* LaNi3CuZn [P2/m]: r2SCAN meta-GGA reflectance at a wavelength of 450 nm 56 %, reflectance at a wavelength of 550 nm 61 %, reflectance at a wavelength of 633 nm 63 %, reflectance at a wavelength of 650 nm 64 %
* orthorhombic Ba₈Ag₂Au₃ [Cmmm, no. 65]: r2SCAN meta-GGA ε1 at 633 nm -4.1, absorptive part ε2 of the complex permittivity for 633 nm light 3.9
* monoclinic Mn₂Te₃Se [Pm, no. 6]: r²SCAN+rVV10 theoretical band gap 0.0 eV
* K2UTeO7 [P21/c]: r2SCAN meta-GGA formation enthalpy -2.3 eV/atom
* tetragonal CaYPd₂ [P4/mmm, no. 123]: r2SCAN meta-GGA Y 4d electron count per atom (filled states) 2.0, band center ε_4d − EF of occupied Y states -2.52 eV, Pd 4d electron count per atom (filled states) 9.5, band center ε_4d − EF of occupied Pd states -3.19 eV
* cubic Y₂Bi₂O₇ [Fd3̄m, no. 227]: r2SCAN meta-GGA volume-specific absorption cross-section σ_abs/V of a small sphere in H₂O (400–700 nm) 4.6 μm²/μm³, volume-specific absorption cross-section σ_abs/V of a small sphere in H₂O (700–1350 nm) 0.28 μm²/μm³
* PbMo2O5(SeO3)2 [P-1]: r²SCAN+rVV10 shear modulus G 24.1 GPa, E-modulus 60.8 GPa, ν 0.26, density 5.23 g/cm³, incompressibility K 33.9 GPa, universal anisotropic index 2.0
* monoclinic Ag₂CuMnO₄ [P2/m, no. 10]: r²SCAN+U elastic stiffness constant C44 12.0 GPa, elastic stiffness constant C55 16.3 GPa, elastic stiffness constant C66 44.6 GPa, elastic stiffness constant C15 0.3 GPa, elastic stiffness constant C25 -11.3 GPa, elastic stiffness constant C35 -47.7 GPa